First-principles data

| formula | space group | method | net magnetic moment [μB per atom] |
|---|---|---|---|
| ThPo2 | Pnma | r2SCAN | 0.0 |